Computed values

| crystal | space group | system | theory | remark | result |
|---|---|---|---|---|---|
| monoclinic ordered Ga0.25Al0.75As | Cm | shear strain of +4.5% between the [001] and [010] directions | GLLB-SC | - | direction-averaged hole mass mh (harmonic mean) 0.282 m_e |
| tetragonal BaMgMoWO8 | I-4 | - | BLYP | doubtful | direction-averaged hole mass mh (harmonic mean) 2.801 m_e |
| BaCaHf2O6 | I-42m | - | r2SCAN meta-GGA | - | direction-averaged hole mass mh (harmonic mean) 1.271 m_e |
| monoclinic GeCSi2O8 | C2 | - | r2SCAN meta-GGA | - | direction-averaged hole mass mh (harmonic mean) 2.564 m_e |
| Be4I5Br3 | P1 | at 1 GPa | r2SCAN+rVV10 | doubtful | direction-averaged hole mass mh (harmonic mean) 2.101 m_e |
| tetragonal HfZrSi2O8 | I-4 | - | DFT (PBE) | - | direction-averaged hole mass mh (harmonic mean) 1.545 m_e |
| Janus SnSSe | P3m1 | +2.4% uniaxial strain along [11-20] | PBEsol+D3 | doubtful: the gap is so narrow that the bands may be inverted | direction-averaged hole mass mh (harmonic mean) 0.515 m_e |
| trigonal LaYO3 | P3m1 | (10-10) plane strained biaxially by +4.5% | DFT (PBE) | - | direction-averaged hole mass mh (harmonic mean) 1.829 m_e; strain energy Es 10.93 meV per atom; direction-averaged in-plane stress σip (positive for tension) 2.484 GPa |
| Ga2InBN4 | P3m1 | - | rev-vdW-DF2 | - | direction-averaged hole mass mh (harmonic mean) 0.596 m_e |
| monoclinic GeSi2 | Cm | +1.5% strain along [001], no Poisson relaxation | GFN1-xTB (tight binding) | doubtful: the gap is so narrow that the bands may be inverted | direction-averaged hole mass mh (harmonic mean) 0.259 m_e |
| tetragonal SrCaHf2O6 | I-42m | - | optB88-vdW | doubtful | direction-averaged hole mass mh (harmonic mean) 0.874 m_e |
| trigonal GaAl2PAs2 | P3m1 | -0.75% uniaxial deformation along [0001] | DFT-LDA | - | direction-averaged hole mass mh (harmonic mean) 0.168 m_e |